Calculations on P replacing Ru at the coincidence interface of RuAl(110) with O-terminated α-quartz SiO2(0001) (most stable site, one solute atom per 1.26 nm², matched at 10:6 surface cells, rotated by 0°, SiO2 strained by 1.1% and -1%) with r2SCAN (remark: an idealized interface, with no sites tried inside the SiO2; the partner has distorted; may not be fully relaxed; the host has moments that may be an artifact; the interface was relaxed in a higher electronic state) yield a solute-to-nearest-Ru distance for the P solute of 2.30 Å, a solute-to-nearest-Al distance for the P solute of 2.92 Å, a Bader charge of solute P of -0.20 e and a Voronoi volume of the P solute of 13.0 Å^3.